Calculations on the Bi<sub>Pb</sub> defect (next to 6 S) in MgPb<sub>3</sub>S<sub>2</sub>Se<sub>2</sub> in R3m, #160 (1 in every 12 substituted) with revTPSS (remark: doubtful: it includes the strain energy of another functional's geometry) yield an energy of substitution of 1.01 eV. With PBEsol, we obtain for the Ca<sub>Pd</sub> defect (site 2 of 2) in D022 Pd<sub>3</sub>In (1 in every 24 substituted) an energy of substitution of -0.24 eV. Calculations on the Ca<sub>Sr</sub> defect (next to 4 Rh and 4 Si) in Sr<sub>2</sub>Rh<sub>2</sub>GeSi in P4mm, #99 (1 in every 8 substituted) with r2SCAN yield an energy of substitution of 0.01 eV. Calculations on the S<sub>Se</sub> defect in chalcopyrite AgAlSe<sub>2</sub> (1 in every 16 substituted) with r2SCAN+D4 yield an energy of substitution of -0.45 eV.